| Compound | Symmetry | System | Functional | Average DOS within approximately ±0.4 eV of the Fermi level [states/eV per atom] |
|---|---|---|---|---|
| C₂N₃Ti₄V | R3m | S incorporated on the N sublattice (S_N) (site 3 of 3), site fraction 1/12 | r²SCAN | 0.377 |